Calculated properties

[DFT (r2SCAN)] tetragonal YMn2Al2C [P4/mmm]: spectral width of the hyperbolic regime = 0.00 eV, average interband contribution to Im(ε) in the 800–2500 nm range = 31
[DFT (r2SCAN)] La2Rh2Cd [P4/mbm]: spectral width of the hyperbolic regime = 0.00 eV, average interband contribution to Im(ε) in the 800–2500 nm range = 41
[DFT (r2SCAN)] La3Mg7Al4 [C2/m]: spectral width of the hyperbolic regime = 0.00 eV, average interband contribution to Im(ε) in the 800–2500 nm range = 43
[DFT (r2SCAN)] tetragonal BaRuAsF [P4/nmm]: spectral width of the hyperbolic regime = 0.23 eV, average interband contribution to Im(ε) in the 800–2500 nm range = 3.9
[DFT (r2SCAN)] rhombohedral La2Rh7 [R-3m]: spectral width of the hyperbolic regime = 0.00 eV, average interband contribution to Im(ε) in the 800–2500 nm range = 54
[DFT (r2SCAN)] tetragonal Sc5NiCu4 [P4/mmm]: spectral width of the hyperbolic regime = 0.00 eV, average interband contribution to Im(ε) in the 800–2500 nm range = 18
[DFT (r2SCAN)] tetragonal Tl3Pb4 [I4/mmm]: spectral width of the hyperbolic regime = 0.00 eV, average interband contribution to Im(ε) in the 800–2500 nm range = 43
[DFT (r2SCAN)] trigonal Sr3Au4Zn2Al2 [P-3m1]: spectral width of the hyperbolic regime = 0.00 eV, average interband contribution to Im(ε) in the 800–2500 nm range = 26
[DFT (r2SCAN)] MgPd5Bi [P4/mmm]: spectral width of the hyperbolic regime = 0.00 eV, average interband contribution to Im(ε) in the 800–2500 nm range = 36
[DFT (r2SCAN)] tetragonal Pd5CdAl4 [P4/mmm]: spectral width of the hyperbolic regime = 0.00 eV, average interband contribution to Im(ε) in the 800–2500 nm range = 16
[DFT (r2SCAN)] tetragonal Y2AgAu4Ga3 [P-4m2]: spectral width of the hyperbolic regime = 0.00 eV, average interband contribution to Im(ε) in the 800–2500 nm range = 36
[DFT (r2SCAN)] Ba2Pt4Zn3Ga [P-4m2]: spectral width of the hyperbolic regime = 0.00 eV, average interband contribution to Im(ε) in the 800–2500 nm range = 31
[DFT (r2SCAN)] Ba3Ag2Zn3 [Cmcm]: spectral width of the hyperbolic regime = 0.00 eV, average interband contribution to Im(ε) in the 800–2500 nm range = 42
[DFT (r2SCAN)] hexagonal Ca2Pt7Al12 [P-6]: spectral width of the hyperbolic regime = 0.00 eV, average interband contribution to Im(ε) in the 800–2500 nm range = 39
[DFT (r2SCAN)] tetragonal Ca2Pd3AlSi4 [P-4m2]: spectral width of the hyperbolic regime = 0.00 eV, average interband contribution to Im(ε) in the 800–2500 nm range = 33
[DFT (r2SCAN)] Sr3Mg4Au4 [Immm]: spectral width of the hyperbolic regime = 0.00 eV, average interband contribution to Im(ε) in the 800–2500 nm range = 50
[DFT (r2SCAN)] LaPt4Ga2Al [R-3m]: spectral width of the hyperbolic regime = 0.00 eV, average interband contribution to Im(ε) in the 800–2500 nm range = 47
[DFT (r2SCAN)] orthorhombic Nb12Zn3Al [Pmmm]: spectral width of the hyperbolic regime = 0.00 eV, average interband contribution to Im(ε) in the 800–2500 nm range = 54
[DFT (r2SCAN)] EuAg5In [Pnma]: spectral width of the hyperbolic regime = 0.00 eV, average interband contribution to Im(ε) in the 800–2500 nm range = 50
[DFT (r2SCAN)] LaNiZn4 [P-6m2]: spectral width of the hyperbolic regime = 0.00 eV, average interband contribution to Im(ε) in the 800–2500 nm range = 40
[DFT (r2SCAN)] orthorhombic Sc2MgNb [Cmmm]: spectral width of the hyperbolic regime = 0.00 eV, average interband contribution to Im(ε) in the 800–2500 nm range = 39
[DFT (r2SCAN)] orthorhombic ZrMnAl [Imma]: spectral width of the hyperbolic regime = 0.00 eV, average interband contribution to Im(ε) in the 800–2500 nm range = 35
[DFT (r2SCAN)] PuNi3-type NdIr3: spectral width of the hyperbolic regime = 0.00 eV, average interband contribution to Im(ε) in the 800–2500 nm range = 58
[DFT (r2SCAN)] orthorhombic LaNi4Cu [Cmmm]: spectral width of the hyperbolic regime = 0.00 eV, average interband contribution to Im(ε) in the 800–2500 nm range = 44
[DFT (r2SCAN)] NbAu2Zn [P4/mmm]: spectral width of the hyperbolic regime = 0.00 eV, average interband contribution to Im(ε) in the 800–2500 nm range = 26
[DFT (r2SCAN)] monoclinic La3Cu2Ag2 [C2/m]: spectral width of the hyperbolic regime = 0.00 eV, average interband contribution to Im(ε) in the 800–2500 nm range = 47
[r2SCAN+U] trigonal Sr3NiFe2O9 [P-3m1]: spectral width of the hyperbolic regime = 0.00 eV, average interband contribution to Im(ε) in the 800–2500 nm range = 11
[DFT (r2SCAN)] orthorhombic Sr2PdAuAl4 [Amm2]: spectral width of the hyperbolic regime = 0.00 eV, average interband contribution to Im(ε) in the 800–2500 nm range = 29
[DFT (r2SCAN)] monoclinic ScZr2Ti3N6 [C2/m]: spectral width of the hyperbolic regime = 0.00 eV, average interband contribution to Im(ε) in the 800–2500 nm range = 18
[DFT (r2SCAN)] rhombohedral La3Ag2Ga7 [R-3m]: spectral width of the hyperbolic regime = 0.00 eV, average interband contribution to Im(ε) in the 800–2500 nm range = 44
[DFT (r2SCAN)] orthorhombic ScCoAl4 [Pmma]: spectral width of the hyperbolic regime = 0.00 eV, average interband contribution to Im(ε) in the 800–2500 nm range = 37
[DFT (r2SCAN)] Nb2Pd9Cu [P4/mmm]: spectral width of the hyperbolic regime = 0.00 eV, average interband contribution to Im(ε) in the 800–2500 nm range = 39